Calculations on a hydroxyl's O at an O vacancy holding two H (charge +2) in amorphous In-Ga oxide (In:Ga = 1:2) with LAK ΔSCF on r2SCAN geometries (remark: a learned potential made the glass; some sites aren't minima in HSE06; some sites include a lasting rearrangement of the glass) yield a 1σ width of the O 1s core-level shift (CLS) distribution for 8 sites of 0.42 eV.

With RPBE on rescaled r2SCAN geometries, we obtain for the Ti_Al-B_i pair in aluminium (Al) (space group Fm3̄m) (supercell of 108 sites, pair distance 4.46 Å, 1 shared host neighbour, B with 6 neighbouring Al) (remark: not checked against measurements; the interaction reaches far, so further shells and periodic images may matter; may not be converged with the k-mesh) a binding energy (positive for attraction) of 0.093 eV.

With HSE06 on r2SCAN+rVV10 geometries, we obtain for tetragonal P42/nmc Hf₀.₅Zr₀.₅O₂ with Lu substituting 6.25% of the cation sites and charge-compensating vacancies on 1.56% of the O sites (in-plane lattice fixed to the polar phase's (111) plane at -2% biaxial strain, most stable orientation of this phase, one Hf₁₅Zr₁₅Lu₂O₆₃ special quasirandom structure) (remark: the same calculation in r2SCAN+rVV10 missed its lab check; the tetragonal cell is distorted, and is tetragonal only on average) an energy relative to the polar orthorhombic Pca2_1 film of -0.9 meV per formula unit.

Calculations on HfO₂ (polar orthorhombic Pca2₁) doped with Y on 6.25% of the cation sublattice and charge-balanced by vacancies on 1.56% of O sites ((111)-oriented film at 0% epitaxial strain, biaxial, one Hf₃₀Y₂O₆₃ special quasirandom structure, uniform switching through the Pbcm phase, oxygen ions passing through the cation planes) with r2SCAN+rVV10 yield a volume per cation at the transition state of 32.95 Å³ and a calculated bandgap energy (at the transition state) of 3.84 eV.